First-principles data

- WFe2Ni [I-4m2]: r²SCAN spectral reflectance R(λ) at 450 nm 60 %, spectral reflectance R(λ) at 550 nm 56 %, spectral reflectance R(λ) at 633 nm 56 %, spectral reflectance R(λ) at 650 nm 56 %
- ScRh$_2$PtB [P4/mmm]: r²SCAN spectral reflectance R(λ) at 450 nm 57 %, spectral reflectance R(λ) at 550 nm 58 %, spectral reflectance R(λ) at 633 nm 54 %, spectral reflectance R(λ) at 650 nm 55 %
- Y$_2$NiRh$_3$ [R$\bar{3}$m]: r²SCAN spectral reflectance R(λ) at 450 nm 58 %, spectral reflectance R(λ) at 550 nm 57 %, spectral reflectance R(λ) at 633 nm 60 %, spectral reflectance R(λ) at 650 nm 61 %
- LaZrTi [P4/nmm]: r²SCAN spectral reflectance R(λ) at 450 nm 66 %, spectral reflectance R(λ) at 550 nm 64 %, spectral reflectance R(λ) at 633 nm 66 %, spectral reflectance R(λ) at 650 nm 66 %
- YZrB$_4$ [Immm]: r²SCAN spectral reflectance R(λ) at 450 nm 44 %, spectral reflectance R(λ) at 550 nm 44 %, spectral reflectance R(λ) at 633 nm 39 %, spectral reflectance R(λ) at 650 nm 39 %
- Ti2RhZn [P4/mmm]: r²SCAN spectral reflectance R(λ) at 450 nm 43 %, spectral reflectance R(λ) at 550 nm 53 %, spectral reflectance R(λ) at 633 nm 61 %, spectral reflectance R(λ) at 650 nm 61 %
- BaNiCuSi [P6$_3$mc]: r²SCAN spectral reflectance R(λ) at 450 nm 37 %, spectral reflectance R(λ) at 550 nm 50 %, spectral reflectance R(λ) at 633 nm 56 %, spectral reflectance R(λ) at 650 nm 56 %
- Ta3Co [Pm-3n]: r²SCAN spectral reflectance R(λ) at 450 nm 68 %, spectral reflectance R(λ) at 550 nm 68 %, spectral reflectance R(λ) at 633 nm 67 %, spectral reflectance R(λ) at 650 nm 67 %
- LaNiSi [P21/c]: r²SCAN spectral reflectance R(λ) at 450 nm 47 %, spectral reflectance R(λ) at 550 nm 52 %, spectral reflectance R(λ) at 633 nm 49 %, spectral reflectance R(λ) at 650 nm 49 %
- Hf$_2$Ir$_3$Al [P6$_3$/mmc]: r²SCAN spectral reflectance R(λ) at 450 nm 52 %, spectral reflectance R(λ) at 550 nm 52 %, spectral reflectance R(λ) at 633 nm 58 %, spectral reflectance R(λ) at 650 nm 58 %
- Hf$_2$RuAu$_3$ [P4mm]: r²SCAN spectral reflectance R(λ) at 450 nm 50 %, spectral reflectance R(λ) at 550 nm 48 %, spectral reflectance R(λ) at 633 nm 45 %, spectral reflectance R(λ) at 650 nm 45 %
- Pd$_3$Bi [Pmmn]: r²SCAN spectral reflectance R(λ) at 450 nm 53 %, spectral reflectance R(λ) at 550 nm 58 %, spectral reflectance R(λ) at 633 nm 61 %, spectral reflectance R(λ) at 650 nm 60 %